Simulation summary

Formula; Space group; Case; Theory; Remark; Mean transverse strain [%]
ZrAl3-type Pd3In; -; +0.5% uniaxial strain along [001]; r²SCAN; -; -0.216
SnMg2F6; P-62m; +1% uniaxial strain along [0001]; GGA-PBEsol; -; -0.249
CoPtPd2Si5; P3m1; -3% uniaxial strain along [0001]; r²SCAN; -; 1.200
MgHg3S4; R3m; +1% uniaxial strain along [1-100]; HSE; -; -0.354
Ca2Rh3Zn; R-3m; +2% uniaxial strain along [0001]; r²SCAN; -; -0.466
Sn3SeTe2; P-3m1; +0.5% uniaxial strain along [0001]; r²SCAN; -; -0.153
Ba2Zn2GeSn; P-6m2; -1.5% uniaxial strain along [0001]; r²SCAN; -; 0.363
ZnGa3; P4/mmm; +1% uniaxial strain along [110]; r²SCAN; -; -0.260
Sr3TiAl2O9; P-3m1; +1% uniaxial strain along [0001]; r²SCAN; -; -0.234
CoSc2O; R-3m; -3% uniaxial strain along [0001]; r²SCAN; -; 0.852
Be2Hf; P6/mmm; +0.75% uniaxial strain along [11-20]; r²SCAN; -; -0.134
NaMgSb; P4/nmm; -1% uniaxial strain along [110]; GGA-PBEsol; -; 0.319
ScInAlN3; P3m1; +1.2% uniaxial strain along [0001]; r²SCAN; -; -0.372
scheelite-type BaWO4; I41/a; -1.2% uniaxial strain along [001]; HSE; -; 0.341
Na2MnSnSe4; I-4; -1.2% uniaxial strain along [001]; GGA-PBEsol; -; 0.361
Cu2NbVO6; R3; -4.5% uniaxial strain along [0001]; r²SCAN; -; 1.037
Mg2NiAl; P6_3/mmc; +0.75% uniaxial strain along [1-100]; r²SCAN; -; -0.248
Sr2RhCdN; P4/mmm; +2% uniaxial strain along [001]; r²SCAN; -; -0.609
SiO2; P6_322; -3% uniaxial strain along [1-100]; HSE; doubtful: the cells may differ in a second way, such as a distortion that only some of them made, so their differences needn't come from the stated change; -0.683
Pd5CuCd4; P4/mmm; +3% uniaxial strain along [110]; r²SCAN; -; -0.977
Y3ScO6; R3; +1.6% uniaxial strain along [0001]; HSE; -; -0.360
AlB2-type TiB2; -; +2.4% uniaxial strain along [11-20]; r²SCAN; -; -0.301
Ti2VNi3; R-3m; +2% uniaxial strain along [1-100]; r²SCAN; -; -0.523
Mg3Hg2STe4; R3m; +1% uniaxial strain along [1-100]; HSE; -; -0.324
Ta2Co; I4/mcm; -1.6% uniaxial strain along [001]; r²SCAN; -; 0.437
PtIn2GeO6; R3; +3.6% uniaxial strain along [0001]; r²SCAN; -; -1.090
Hf2Ti2Al3; P6/mmm; -1.5% uniaxial strain along [1-100]; r²SCAN; -; 0.287
Cd3Hg2SSe4; R3m; -1% uniaxial strain along [0001]; r²SCAN; -; 0.315
tetragonal HfO2; -; +0.8% uniaxial strain along [110]; HSE; -; -0.146
Mg2InSbO6; R3; +1% uniaxial strain along [0001]; HSE; -; -0.235
Nb3Te2; I4/mmm; +1.5% uniaxial strain along [110]; r2SCAN+D3(BJ); -; -0.348
CrAl3; I4/mmm; -1% uniaxial strain along [001]; GGA-PBEsol; not the ground state; 0.236